Calculated properties

[r²SCAN] Ba2Be3O5 (P-421m, no. 113): formation energy per atom = -2.81 eV atom⁻¹
[r2SCAN+rVV10] CsLiMnTe2 (I-4m2, no. 119): formation energy per atom = -1.10 eV atom⁻¹
[r2SCAN+rVV10] Ag2S3O10 (C2, no. 5): formation energy per atom = -1.08 eV atom⁻¹
[r2SCAN+U] VO (R3m): formation energy per atom = -2.08 eV atom⁻¹; vs measured: VO (Fm-3m): formation enthalpy -426.38 kJ/mol
[HSE06] Li3TaS4 (P-43m, no. 215): formation energy per atom = -1.30 eV atom⁻¹
[r²SCAN] KAu2 (Fd-3m, no. 227), no spin: formation energy per atom = -0.33 eV atom⁻¹
[r²SCAN] As2Te2Se (Cm, no. 8): formation energy per atom = -0.01 eV atom⁻¹
[r2SCAN+U] K2VF5·H2O (C2/c, no. 15): formation energy per atom = -2.63 eV atom⁻¹
[r2SCAN+rVV10] Rb2Zn3Te4 (Ibam, no. 72): formation energy per atom = -0.82 eV atom⁻¹
[PBE] LuPt2Al (Fm-3m, no. 225): formation energy per atom = -1.03 eV atom⁻¹
[r2SCAN+rVV10] CaVP2Se6 (P-1, no. 2): formation energy per atom = -0.80 eV atom⁻¹
[r²SCAN] Na2(NO2)(NO3) (P1): formation energy per atom = -0.94 eV atom⁻¹
[r²SCAN] Ba2MgPoO6 (Fm-3m, no. 225): formation energy per atom = -2.29 eV atom⁻¹
[r²SCAN] Sm4Mn2FeB6 (R-3m, no. 166): formation energy per atom = -0.35 eV atom⁻¹
[PBE] BaPdPb (P63/mmc, no. 194): formation energy per atom = -0.50 eV atom⁻¹
[r²SCAN] Rh2PtGa (I4/mcm, no. 140): formation energy per atom = -0.39 eV atom⁻¹
[r²SCAN] KCuVO4 (I-4): formation energy per atom = -1.99 eV atom⁻¹
[r2SCAN+rVV10] Ca2MgNi3 (P63/mmc): formation energy per atom = -0.03 eV atom⁻¹
[r2SCAN+rVV10] MnInCl3 (R-3, no. 148): formation energy per atom = -1.37 eV atom⁻¹
[HSE06] CdZnV4O8 (I-4, no. 82): formation energy per atom = -2.39 eV atom⁻¹
[r²SCAN] K2MgS2 (Ibam, no. 72): formation energy per atom = -1.52 eV atom⁻¹
[r2SCAN+U] Cr3F7 (C2/c, no. 15): formation energy per atom = -2.81 eV atom⁻¹
[HSE06] Tl2TiWO6 (R3m, no. 160): formation energy per atom = -1.90 eV atom⁻¹
[r²SCAN] CoBeB (Cmcm): formation energy per atom = -0.21 eV atom⁻¹
[r2SCAN+U] MnCrI5 (C2/m, no. 12): formation energy per atom = -0.67 eV atom⁻¹
[PBEsol] K2AgRhF6 (Cc): formation energy per atom = -1.95 eV atom⁻¹
[r²SCAN] CuAu-type NaBi: formation energy per atom = -0.39 eV atom⁻¹; vs measured: formation enthalpy -15.6 kcal/mol (298 K)
[r2SCAN+U] LiBe2FeO4 (R-3m): formation energy per atom = -2.38 eV atom⁻¹
[r2SCAN+U] KVF3 (R-3m, no. 166): formation energy per atom = -3.04 eV atom⁻¹
[r²SCAN] LiBa2B5O10 (P21/m, no. 11): formation energy per atom = -2.85 eV atom⁻¹
[r2SCAN+rVV10] AuMo3S6 (P-6m2, no. 187): formation energy per atom = -0.81 eV atom⁻¹
[r2SCAN+rVV10] Au2PbP2 (Cmcm, no. 63): formation energy per atom = -0.16 eV atom⁻¹